First-principles data

hydrogen-terminated Ge(111) surface, neutral Sb atom on Ge's site, cell cross-section 1.25 nm² parallel to the surface by rev-vdW-DF2//r2SCAN+rVV10 (remark: r2SCAN+rVV10 missed its lab check) -> segregation energy from the eighth atomic layer to the top atomic layer (negative if favourable) 0.37 eV, segregation energy from the eighth atomic layer to the second atomic layer (negative if favourable) 0.15 eV, segregation energy from the eighth atomic layer to the third atomic layer (negative if favourable) 0.02 eV, segregation energy from the eighth atomic layer to the fourth atomic layer (negative if favourable) 0.03 eV, segregation energy from the eighth atomic layer to the top atomic layer, with that site's H gone to the gas as ½ H2 (negative if favourable) -1.08 eV
hydrogen-terminated Si(111) surface, neutral As atom on Si's site, cell cross-section 1.15 nm² parallel to the surface by rev-vdW-DF2//r2SCAN+rVV10 (remark: r2SCAN+rVV10 missed its lab check) -> segregation energy from the eighth atomic layer to the top atomic layer (negative if favourable) 0.37 eV, segregation energy from the eighth atomic layer to the second atomic layer (negative if favourable) 0.06 eV, segregation energy from the eighth atomic layer to the third atomic layer (negative if favourable) 0.06 eV, segregation energy from the eighth atomic layer to the fourth atomic layer (negative if favourable) 0.02 eV, segregation energy from the eighth atomic layer to the top atomic layer, with that site's H gone to the gas as ½ H2 (negative if favourable) -0.73 eV